DFT-PBEsol run on MgCd3S2Te2 (space group Cm) finished: G_VRH = 15.21 GPa, E_VRH = 41.31 GPa, νH = 0.358, longitudinal acoustic velocity (polycrystalline average) = 3.727 km/s, transverse wave speed cT in a polycrystalline solid = 1.753 km/s, ΘD (elastic) = 192.2 K
PET-MAD-S 1.6+D3(BJ) (machine-learned potential) run on AlIn2GaSe2S2 (space group Cm) finished: G_VRH = 17.39 GPa, E_VRH = 43.44 GPa, frequency of the highest optical mode at Γ in the computed cell = 392.6 cm-1, νH = 0.249
PET-OMat-S+D3(BJ) (machine-learned potential) run on Al2Ga2Se4TeS (space group P1) finished: G_VRH = 18.59 GPa, E_VRH = 45.64 GPa, frequency of the highest optical mode at Γ in the computed cell = 460.2 cm-1, Ga4Se4TeS–Al4Se4TeS mixing energy (Pmm2 endmembers as reference) = 1.217 meV atom⁻¹, νH = 0.228, longitudinal acoustic velocity (polycrystalline average) = 3.598 km/s
MACE-MPA-0 (machine-learned potential) run on Al3In2GaP4As2 (space group Cm) finished: G_VRH = 34.87 GPa, E_VRH = 91.11 GPa, frequency of the highest optical mode at Γ in the computed cell = 418.6 cm-1, In5GaP4As2–Al5GaP4As2 mixing energy (Cm endmembers as reference) = 12.34 meV atom⁻¹, νH = 0.306, empirical-model Hv = 5.266 GPa
PET-OMat-S (machine-learned potential) run on Al5As3Se3 (space group Pmm2) finished: G_VRH = 27.01 GPa, E_VRH = 67.20 GPa, νH = 0.244, longitudinal acoustic velocity (polycrystalline average) = 4.687 km/s, transverse wave speed cT in a polycrystalline solid = 2.727 km/s, ΘD (elastic) = 308.9 K
hybrid DFT (HSE06) run on MgHgZn2S4 (space group Cm) finished: G_VRH = 24.76 GPa, E_VRH = 65.94 GPa, νH = 0.332, longitudinal acoustic velocity (polycrystalline average) = 4.645 km/s, transverse wave speed cT in a polycrystalline solid = 2.332 km/s, ΘD (elastic) = 277.6 K
PET-OMat-S (machine-learned potential) run on Ti4NiPt (space group P4/mmm) finished: G_VRH = 54.36 GPa, E_VRH = 144.9 GPa, c11 = 197.8 GPa, c12 = 132.7 GPa, c13 = 117.5 GPa, c33 = 175.5 GPa
DFT-PBEsol run on In3AlAs2Sb2 (space group P3m1) finished: G_VRH = 22.21 GPa, E_VRH = 58.07 GPa, c11 = 79.94 GPa, c12 = 38.18 GPa, c13 = 28.50 GPa, c33 = 102.0 GPa
MACE-MPA-0 (machine-learned potential) run on MgHfZn (space group P4/nmm) (remark: doubtful: it relaxed to a cell whose proportions differ from the given one's by over 8%) finished: G_VRH = 35.71 GPa, E_VRH = 91.32 GPa, c11 = 118.0 GPa, c12 = 34.96 GPa, c13 = 57.93 GPa, c33 = 83.10 GPa
PET-OMat-S (machine-learned potential) run on MoCr8 (space group I4/mmm) finished: G_VRH = 112.8 GPa, E_VRH = 286.3 GPa, c11 = 406.9 GPa, c12 = 105.9 GPa, c13 = 108.0 GPa, c33 = 406.5 GPa
MACE-MPA-0 (machine-learned potential) run on Al4In2N5As (space group P1) finished: G_VRH = 65.69 GPa, E_VRH = 170.7 GPa, frequency of the highest optical mode at Γ in the computed cell = 710.5 cm-1, In6N5As–Al6N5As mixing energy (P31m endmembers as reference) = 4.453 meV atom⁻¹, νH = 0.299, empirical-model Hv = 9.920 GPa
EAM (force field) run on Pt2AuCu5 (space group I4/mmm) finished: G_VRH = 38.33 GPa, E_VRH = 105.7 GPa, c11 = 222.4 GPa, c12 = 90.87 GPa, c13 = 132.7 GPa, c33 = 155.5 GPa
PET-MAD-S 1.6 (machine-learned potential) run on Sc2Pb3Ge (space group Pm) finished: G_VRH = 22.08 GPa, E_VRH = 59.30 GPa, ScGe2–ScPb2 mixing energy (Cmcm endmembers as reference) = 73.02 meV atom⁻¹, νH = 0.343, longitudinal acoustic velocity (polycrystalline average) = 3.203 km/s, transverse wave speed cT in a polycrystalline solid = 1.567 km/s
SevenNet-0 (machine-learned potential) run on Ta4Pt4Si3Ge (space group Pm) finished: G_VRH = 9.07 GPa, E_VRH = 26.80 GPa, frequency of the highest optical mode at Γ in the computed cell = 372.9 cm-1, νH = 0.477, longitudinal acoustic velocity (polycrystalline average) = 3.780 km/s, transverse wave speed cT in a polycrystalline solid = 0.786 km/s
DFT-PBEsol run on Ga6As5N (space group P31m) finished: G_VRH = 46.07 GPa, E_VRH = 115.9 GPa, frequency of the highest optical mode at Γ in the computed cell = 530.4 cm-1, GaN–GaAs mixing energy (P63mc endmembers as reference) = 78.64 meV atom⁻¹, νH = 0.258, empirical-model Hv = 6.957 GPa
DFT-PBEsol run on LaTaN2O (space group P21/m) finished: G_VRH = 40.90 GPa, E_VRH = 109.5 GPa, νH = 0.339, longitudinal acoustic velocity (polycrystalline average) = 4.894 km/s, transverse wave speed cT in a polycrystalline solid = 2.416 km/s